Computed values

compound & symmetry & case & method & remark & ω$_{max}$(Γ) [cm-1] \\
\hline
TaW$_{2}$Mo$_{5}$ intermetallic & I4/mmm & - & GGA-PBEsol & without LO-TO splitting & 257 \\
RuNO$_{2}$F$_{6}$ & Cmmm & at 6 GPa & r²SCAN+D3(BJ) & without LO-TO splitting & 2464 \\
Cu$_{5}$Sb (copper antimonide) & C2/m & - & r²SCAN & without LO-TO splitting & 222 \\
Li$_{3}$PTe$_{4}$ & I$\bar{4}$2m & - & r²SCAN+D3(BJ) & without LO-TO splitting & 384 \\
Sc$_{3}$MgO (scandium magnesium oxide) & Pm$\bar{3}$m & - & HSE & without LO-TO splitting & 408 \\
ordered Cd$_{0.75}$Hg$_{0.25}$S$_{0.5}$Se$_{0.5}$ & R3m & +1% biaxial strain in the (10-10) plane & r²SCAN & without LO-TO splitting & 280 \\
ZnPb3Te4 & R3m & - & GGA-PBEsol & without LO-TO splitting & 179 \\
BaAgSn intermetallic & P6$_{3}$/mmc & - & GGA-PBEsol & without LO-TO splitting & 159 \\